With HSE06, we obtain for zinc in place of indium plus added hydrogen close to where amorphous Al2O3 meets the (001) surface of bixbyite-phase In2O3 (3.9 Å into the bixbyite In2O3 from interface 1) (remark: one site in one model) a net spin moment (charge state +2) of 0.00 μB. With optB88-vdW//rev-vdW-DF2, we obtain for Al(CH3CH(CH2)CH3)Cl2 adspecies on the Al-terminated (100) surface of RuAl (remark: the same calculation in rev-vdW-DF2 missed its lab check on binding energies) a harmonic free energy of adsorption at 10 Pa (200 °C) of -1.02 eV, a harmonic free energy of adsorption at 10 Pa (300 °C) of -0.73 eV and a harmonic free energy of adsorption at 10 Pa (400 °C) of -0.44 eV. Calculations on IrO(CH2CHCHCH2)(ads) → IrO(ads) + CH2CHCHCH2(ads) on Ir(111) with RPBE//rev-vdW-DF2 (remark: this method puts whole depositions too far uphill) yield a reaction energy (each species adsorbed separately) of -0.64 eV. With r²SCAN molecular dynamics, we obtain for the recoil ejection of Cl from the surface of TiN (100) (bare starting surface, added chlorine coverage 5.6 nm⁻²) (kick along the outward normal to the Cl atom, which has 1 Cl-Ti bond to the surface and is outermost, 0.71 nm² cell at 0 K) (remark: not checked against measurements; the fragment may still share charge with the slab where its flight was stopped) a threshold recoil energy of 4.22 eV and a ratio of the threshold recoil energy to the frozen-atom removal energy of 1.00. Calculations on a free-standing (211) slab of antipolar orthorhombic (Pbca) Hf0.5Zr0.5O2 with 5 cation layers (indexed on a 10.0 × 5.2 × 5.1 Å cell, Hf and Zr in alternate planes, bare) with one-shot HSE06 on r²SCAN+rVV10 orbitals and geometries (remark: this method missed its lab check; the k-mesh can miss a band edge) yield an ionisation energy (from the bulk band edge, face with the higher vacuum level) of 8.27 eV and an ionisation energy (from the bulk band edge, face with the lower vacuum level) of 8.22 eV. Calculations on the thermal ALD process for CoSi with Co(CO)3(NO) as the first precursor and Si3H8 as the second reactant on Co- and Si-co-terminated CoSi(100) (doses: 10 Pa for 2 s then 100 Pa for 10 s, with 5 s purges) with a mean-field microkinetic model on r²SCAN+rVV10//rev-vdW-DF2 (worse than guessing on published processes) (remark: this model missed its lab check; growth from the precursor alone may be false; the model has no sink for the precursor's carbon, so any that stays limits growth; saturation is unsure, as dense layers rebuild the surface; the slab's lower magnetic state isn't used; no growth of CoSi, with solid Si3N4 favoured; that may be false, as this functional puts deposition too far uphill) yield a net Co growth per cycle (100 °C) of 0.00 atoms/nm² and a net Si growth per cycle (100 °C) of 0.00 atoms/nm². With HSE06+rVV10 on r²SCAN+rVV10 geometries, we obtain for a single Rh adatom on suspended graphene containing a divacancy with its 4 edge atoms alternately replaced by N and O (remark: the same calculation in r2SCAN+rVV10 missed its lab check) a binding energy (at its deepest site, against the free atom, positive if bound) of 3.79 eV, an energy relative to the free atom (at the transition state for passing through) of -2.14 eV, an energy relative to an adatom on the pristine sheet (at its deepest site) of -2.52 eV and an energy relative to an adatom on the pristine sheet (at the transition state for passing through) of -0.87 eV. Calculations on the reaction NH2* + H* → NH3(g) (recombinative desorption) at two neighbouring top atoms (Ga-NH2 and Ga-H) on otherwise H-covered GaN(0001), with one Si atom in the nearest like top site that isn't bonded to the site (H on three top atoms in four, 1.05 nm² cell) with transition-state theory on HSE06-D3(BJ)//r²SCAN+rVV10 (remark: r2SCAN+rVV10 missed its lab check on barriers; a higher saddle may lie on the way; the products lie above the transition state; the surface rearranged as it relaxed) yield a log10 of the rate constant of crossing the barrier in s⁻¹ (700 °C) of 4.5, a log10 of the rate constant of crossing the barrier in s⁻¹ (900 °C) of 6.2 and a log10 of the rate constant of crossing the barrier in s⁻¹ (1100 °C) of 7.3. With ωB97M-V/SMD//B3LYP-D4, we obtain for the second activated complex formed when an aqueous HF2⁻ ion cleaves the silicon–oxygen bond of the SiO2 model compound Si(OSiH3)(OH)F-OSiH3 (3 further explicit waters, etchant at 1 mol/L, associative path; at this point: Si-O breaks and H transfer) a Si-O Wiberg bond order (bond to the leaving group) of 0.20, an intrinsic atomic orbital charge on the central Si of 2.00 e and an intrinsic atomic orbital charge on the leaving O of -0.89 e. With optB88-vdW//rev-vdW-DF2, we obtain for an adlayer of atomic N on Si-terminated HfSi(210) (axes b < c < a) (1.07 nm² cell) (remark: not checked against measurements; the surface itself rearranges; lies above a mixture of thinner and denser layers in rev-vdW-DF2; may be far too high, as forms that rebuild the surface were set aside) a mean formation energy per adsorbate (15.0 per nm², against N2(g)) of -1.20 eV. With transition-state theory on rev-vdW-DF2//r²SCAN+rVV10, we obtain for (1,3-cyclohexadiene)(p-cymene)ruthenium adsorbed on a full inhibitor layer of aniline (bound by aniline → C6H6N* + ½ H2; 1.9 per nm²) on bare Ru(0001) (1.57 nm² cell) (remark: not checked against measurements; with estimated vibrations) a Arrhenius activation energy of molecular desorption (250 °C) of 0.88 eV, a log10 of the rate constant of molecular desorption in s⁻¹ (150 °C) of 8.4, a log10 of the rate constant of molecular desorption in s⁻¹ (250 °C) of 10.5 and a log10 of the rate constant of molecular desorption in s⁻¹ (350 °C) of 11.8. With HSE06, we obtain for a lead substitutional on silicon (Pb_Si) in low quartz (silicon dioxide) (charge +1, spin 1/2, about C1 symmetry, nucleus: O with 1 Si at 1.70 Å and 1 Pb at 2.21 Å, with the most spin) (remark: HSE06, which gave the structure, may spread the hole too far) a principal ¹⁷O hyperfine value (smallest in size) of 76.4 MHz, a principal ¹⁷O hyperfine value (middle in size) of 81.8 MHz, a principal ¹⁷O hyperfine value (largest in size) of -297 MHz and a core-polarization part of the isotropic ¹⁷O hyperfine coupling of 107 MHz. With r²SCAN on HSE06 geometries, we obtain for the carbon-zinc pair (C_Si–Zn_Si) in diamond cubic silicon (Fd-3m) (charge -1, spin 1/2, about Cs symmetry, nucleus: Si with 3 Si at 2.33 to 2.37 Å and 1 Zn at 2.51 Å, with the most spin, mean of 2 alike) (remark: the isotropic part lacks core polarization) an isotropic ²⁹Si hyperfine coupling a of -123 MHz and an axial ²⁹Si hyperfine coupling b (A∥ = a + 2b) of -23.0 MHz. Calculations on Sc5Ge3 (P63/mcm) (r2SCAN structure) with r²SCAN + Boltzmann transport with a constant relaxation time (remark: this method missed its lab check on Hall coefficients for a constant mean free path) yield an ordinary weak-field Hall coefficient at 295 K (negative if electron-like) (field along a) of -4.82 ×10⁻¹⁰ m³/C, an ordinary weak-field Hall coefficient at 295 K (negative if electron-like) (field along c) of -1.29 ×10⁻¹⁰ m³/C and an ordinary weak-field Hall coefficient at 295 K (negative if electron-like) (averaged over directions) of -3.65 ×10⁻¹⁰ m³/C. Calculations on an ordered monolayer of the silanetriol C10H7F17O3Si (O-H* + R-Si(OH)3 → O-Si(OH)2R* + H2O, R = 1H,1H,2H,2H-perfluorodecyl) on hydroxylated α-Al2O3(0001), with 15.3 bridging OH per nm² (3.41 molecules per nm², 2 per cell) with rev-vdW-DF2 (remark: this kind of calculation missed its lab check; such changes were mostly too negative; the silanes aren't cross-linked) yield a change in work function on coating (the step in the vacuum level, with no band bending) of 1.70 eV. With ωB97M-V/SMD//B3LYP-D4 with no outer waters, we obtain for the aqueous conversion of [Co(NH3)3(OH)]⁺ (tetrahedral, quartet) to [Co(NH3)3(OH)(H2O)]⁺ (square pyramidal, doublet) (balanced by liquid water) (remark: not checked against measurements) a standard Gibbs energy change at 25 °C of 60.4 kJ/mol. With r2SCAN, we obtain for an O atom (bonded to 2 In, 1 Ga and 1 Zn; to 2 In and 1 Zn without the defect; 2.82 Å from the defect) at an O vacancy holding two H (charge +2; as one H on metal and a hydroxyl; the missing O was bonded to 3 In and 1 Zn; nearest metals In at 2.1 Å, In at 2.1 Å, In at 2.6 Å, Zn at 2.7 Å and Ga at 3.2 Å) in amorphous InGaZnO4 quenched at 3 K/ps (remark: such values missed their lab check; a learned potential made the glass) a quadrupole coupling C_Q of ¹⁷O of -3.46 MHz and a field-gradient asymmetry η of 0.72. With LC-ωPBE-D3(BJ)/SMD//B3LYP-D4, we obtain for the aqueous reaction SiF(NH2)3 + H2O → NH3 + SiF(OH)(NH2)2 (undissociated molecules at 1 mol/L in pure water, no explicit solvent) (remark: checked against only a few measurements) a Gibbs energy of reaction at 25 °C of -44.5 kJ/mol. Calculations on HfO2 (Pca2₁) ((001) film at 0% biaxial strain, lowest unconstrained path found for polarization reversal in 32 formula units) with PBEsol (remark: not checked against measurements) yield a switching barrier of 34.8 meV per formula unit. With ωB97M-V//ωB97X-D3(BJ), we obtain for gaseous Ru(EtCp)(CO) (name: carbonyl(ethylcyclopentadienyl)ruthenium) a Ru 4d share of the extra electron's orbital in the relaxed anion of 34 %, a Ru 5s share of the extra electron's orbital in the relaxed anion of 33 %, a C 2p share of the extra electron's orbital in the relaxed anion of 23 %, a share of the extra electron's orbital in the relaxed anion that lies outside the free atoms' occupied shells of 5 % and a root-mean-square radius of the extra electron's orbital in the relaxed anion of 2.0 Å. Calculations on the W_Cu + C_i defect complex in Cu (copper) (Fm-3m) (108-site supercell, 1.90 Å apart, sharing 4 host neighbours, C beside 5 Cu) with r2SCAN (remark: not checked against measurements) yield a binding energy (positive if they attract) of 1.232 eV. With r²SCAN+rVV10, we obtain for single Pb adatom on a free-standing pristine GaSe monolayer (where it lands, in a periodic sheet of 64 atoms) a highest filled level relative to the vacuum (on the atom's side) of -4.20 eV and a lowest empty level relative to the vacuum (on the atom's side) of -3.51 eV. With RPBE//rev-vdW-DF2, we obtain for Cl loss from cyclic C(CH2CH3)(SiCl2)CHCHCHCH* to cyclic C(CH2CH3)(SiCl)CHCHCHCH* and adsorbed Cl on Si-terminated NiSi2(111) an activation barrier from the adsorbed reactant of 0.88 eV. Calculations on the formation of [FeF(H2O)5]⁺ from [Fe(H2O)6]²⁺ and F⁻ in water with loss of H2O with r²SCAN-D4/SMD//B3LYP-D4 with 12 explicit outer waters (remark: the same calculation in ωB97M-V/SMD missed its lab check; the method's mean absolute error on like measurements is 1.9 log units) yield a log10 of the binding constant at 25 °C of 4.5.